First-principles data

Compound  Space group  System  Functional  Remark  Result
TaCoSi2  Pnnm  -  r²SCAN  the magnetic order is undecided  net magnetization 0.09 μB per atom
MnFeF5  C2/c  -  r2SCAN+U  -  theoretical band gap 1.70 eV
CrN  P-6m2, no. 187  (10-10) slab  r²SCAN  -  surface energy per unit area 1.94 J/m^2
Sr4Mo4O11  C2/m  -  r²SCAN  -  net magnetization 0.00 μB per atom
LaScHfO5  Pnma  -  r²SCAN  -  heat of formation -3.75 eV/atom
AgSi3As5  P21/c, no. 14  -  r2SCAN+rVV10  -  volume per atom 22.6 Å^3/atom
Nb3Ge  P42/n, no. 86  non-spin-polarized  r²SCAN  -  heat of formation -0.38 eV/atom
Al5BeRh6  P4/mmm, no. 123  (113) slab  r²SCAN  -  work function φ 4.81 eV
Fe5AcP3  Cmcm, no. 63  -  r²SCAN  -  maximum local magnetic moment 2.64 μ_B; μ_0M_s 1.10 T; absolute value of the spin polarization at EF 36 %; FM stabilisation energy against the most favourable competing order 8 meV per magnetic atom
AlLiTe2  I-42d, no. 122  -  HSE06  -  volume per atom 30.0 Å^3/atom
ZnMg3O4  Cm, no. 8  -  r²SCAN  -  heat of formation -2.56 eV/atom
InZnSbTe  R-3m, no. 166  (0001) slab  r2SCAN+rVV10  -  surface energy per unit area 0.22 J/m^2